Task: estimate the DFT-HSE06 result for Pb$_{4}$SrBaO$_{6}$ [Amm2].
Answer: electron effective mass 0.38 m_e

Q: What does rev-vdW-DF2 give for MgSnS3 [R-3]?
A: The mean atomic volume is 21.2 Å^3/atom.

Q: What does SevenNet-l3i5 (machine-learned potential) give for YWO4 [Cmmm] (-1.5% biaxial strain in the (010) plane)?
A: The E$_{strain}$ is 9.335 meV per atom and the avg. in-plane stress (+ = tension) is -7.538 GPa.

Task: estimate the DFT-r2SCAN result for Sr$_{2}$AlNbO$_{6}$ (strontium aluminum niobate) [P4/mmm] (uniaxially strained by +2% along [001]).
Answer: E$_{strain}$ 3.195 meV per atom and tension-positive uniaxial stress 4.418 GPa